Compound  Case  Method  Remark  Result
a parallel bilayer of MgBr2 on SnSe2 sliding from AbC AbC to AbC BcA stacking  sites lettered from the bottom, anions in capitals, strained to a common lattice  r2SCAN+rVV10  not checked against measurements  lattice constant a 3.817 Å; biaxial lattice strain on SnSe$_{2}$ 0.05 %; biaxial lattice strain on MgBr$_{2}$ -0.08 %; change in electrostatic potential difference across the slab (vacuum above minus vacuum below) -20.7 mV; 2D switchable OOP polarization (half the absolute change in dipole moment per area) 0.092 pC/m; binding energy between the layers in AbC AbC stacking 12.70 meV/Å²
single-layer AgScP$_{2}$Se$_{6}$ with the CuInP$_{2}$S$_{6}$ structure  dipole-up state, relaxation started from a polar geometry  r2SCAN meta-GGA  not checked against measurements; it has no polar well  lattice constant a 6.499 Å; thickness t between the top and bottom planes of atoms 3.51 Å; electrostatic potential difference (top vacuum minus bottom vacuum) 0.000 V
parallel bilayer of Bi2SeTe2 sliding from AbCaB CaBcA to AbCaB AbCaB stacking  stacking written from the bottom layer up, anion sites capitalized  DFT-LDA  not checked against measurements  a (fixed at the monolayer value) 4.226 Å; sliding barrier (out of AbCaB CaBcA stacking) 68.05 meV per unit cell; sliding barrier per area (out of AbCaB CaBcA stacking) 4.399 meV/Å²; sliding barrier (out of AbCaB AbCaB stacking) 13.58 meV per unit cell; peak interlayer shear stress (out of AbCaB CaBcA stacking) 837 MPa
a parallel bilayer of CdI2 sliding from AbC AbC to AbC BcA stacking  sites lettered from the bottom, anions in capitals  r2SCAN+rVV10  -  a (fixed at the monolayer value) 4.238 Å
single-layer CuBiP$_{2}$Se$_{6}$ with the CuInP$_{2}$S$_{6}$ structure  dipole-up state, relaxation started from a polar geometry  r2SCAN+rVV10  another form is lower than the polar one  lattice constant a 6.558 Å
bilayer of GaSe-type Ga2SeTe (Se-Ga-Ga-Te from the bottom) on GaSe-type Ga2SeTe (Te-Ga-Ga-Se from the bottom) sliding from AbbA BaaB to AbbA CbbC stacking  stacking written from the bottom layer up, anion sites capitalized  DFT-LDA  not checked against measurements  a (fixed at the monolayer value) 3.865 Å; barrier to slide out of AbbA CbbC stacking 28.48 meV per unit cell; sliding barrier per area (out of AbbA CbbC stacking) 2.201 meV/Å²; energy barrier to sliding out of AbbA BaaB stacking 13.54 meV per unit cell; peak interlayer shear stress (out of AbbA CbbC stacking) 498 MPa
single-layer CuScP$_{2}$Se$_{6}$ with the CuInP$_{2}$S$_{6}$ structure  dipole-up state, relaxation started from a polar geometry  DFT-LDA  not checked against measurements; it has no polar well  lattice constant a 6.225 Å; thickness t between the top and bottom planes of atoms 3.34 Å; electrostatic potential difference (top vacuum minus bottom vacuum) -0.003 V
bilayer of BiTeI (I-Bi-Te from the bottom) on BiTeI (Te-Bi-I from the bottom) sliding from AbC AcB to AbC BaC stacking  stacking written from the bottom layer up, anion sites capitalized  rev-vdW-DF2  not checked against measurements  a (fixed at the monolayer value) 4.354 Å; change in electrostatic potential difference across the slab (vacuum above minus vacuum below) -12.3 mV; 2D switchable OOP polarization (half the absolute change in dipole moment per area) 0.054 pC/m; monolayer C$_{11}$^2D 28.5 N/m; monolayer C$_{12}$^2D 8.0 N/m
a bilayer of PtSSe (S-Pt-Se from the bottom) on HfS2 sliding from AbC AcB to AbC BaC stacking  sites lettered from the bottom, anions in capitals, strained to a common lattice  r2SCAN+rVV10  not checked against measurements  lattice constant a 3.617 Å; biaxial lattice strain on HfS$_{2}$ -0.29 %; biaxial lattice strain of the PtSSe layer (S-Pt-Se upward from the bottom) 0.28 %; magnitude of the electrostatic potential difference between the vacua on either side of a lone PtSSe layer on this lattice 0.737 V; change in electrostatic potential difference across the slab (vacuum above minus vacuum below) -109.8 mV; 2D switchable OOP polarization (half the absolute change in dipole moment per area) 0.486 pC/m
bilayer of BiTeBr (Br-Bi-Te from the bottom) on BiTeBr (Te-Bi-Br from the bottom) sliding from AbC AcB to AbC BaC stacking  stacking written from the bottom layer up, anion sites capitalized  r2SCAN+rVV10  not checked against measurements  a (fixed at the monolayer value) 4.276 Å; magnitude of the electrostatic potential difference between the vacua on either side of a lone BiTeBr layer on this lattice 0.798 V; change in electrostatic potential difference across the slab (vacuum above minus vacuum below) 34.1 mV; 2D switchable OOP polarization (half the absolute change in dipole moment per area) 0.151 pC/m; interlayer binding energy per unit area 11.82 meV/Å²; energy barrier for interlayer sliding 18.77 meV per unit cell
an antiparallel bilayer of H-WTe2 on HfS2 sliding from AbC AcA to AbC BaB stacking  sites lettered from the bottom, anions in capitals, strained to a common lattice  optB86b-vdW  not checked against measurements  lattice constant a 3.567 Å
bilayer of MoSiGeN4 (N-Ge-N-Mo-N-Si-N from the bottom) on MoSiGeN4 (N-Si-N-Mo-N-Ge-N from the bottom) sliding from AbBcBbA BaAcAaB to AbBcBbA CbBaBbC stacking  stacking written from the bottom layer up, anion sites capitalized  rev-vdW-DF2  not checked against measurements  a (fixed at the monolayer value) 2.955 Å; peak interlayer shear stress (out of AbBcBbA BaAcAaB stacking) 904 MPa
an antiparallel bilayer of MgBr2 on GaSe sliding from AbbA BaC to AbbA CbA stacking  sites lettered from the bottom, anions in capitals, strained to a common lattice  rev-vdW-DF2  not checked against measurements  lattice constant a 3.800 Å; change in electrostatic potential difference across the slab (vacuum above minus vacuum below) 29.2 mV; 2D switchable OOP polarization (half the absolute change in dipole moment per area) 0.129 pC/m
3-layer stack of α-In2Se3-type In2S3 (fourfold side down) in AbBcA BcCaB CaAbC stacking  stacking written from the bottom layer up, anion sites capitalized  optB86b-vdW  not checked against measurements  a (fixed at the monolayer value) 3.882 Å
a parallel bilayer of GaSe sliding from AbbA BccB to AbbA CaaC stacking  under a vertical pressure of 4 GPa, sites lettered from the bottom, anions in capitals  rev-vdW-DF2  not checked against measurements  a (fixed at the monolayer value) 3.783 Å; change in electrostatic potential difference across the slab (vacuum above minus vacuum below) 101.7 mV; 2D switchable OOP polarization (half the absolute change in dipole moment per area) 0.450 pC/m; monolayer C$_{11}$^2D 72.4 N/m; monolayer C$_{12}$^2D 16.2 N/m
a bilayer of WSiGeN4 (N-Ge-N-W-N-Si-N from the bottom) on WSi2N4 sliding from AbBcBbA BaAcAaB to AbBcBbA CbBaBbC stacking  sites lettered from the bottom, anions in capitals, strained to a common lattice  rev-vdW-DF2  not checked against measurements  lattice constant a 2.933 Å; change in electrostatic potential difference across the slab (vacuum above minus vacuum below) -86.4 mV; 2D switchable OOP polarization (half the absolute change in dipole moment per area) 0.383 pC/m; peak interlayer shear stress (out of AbBcBbA BaAcAaB stacking) 1021 MPa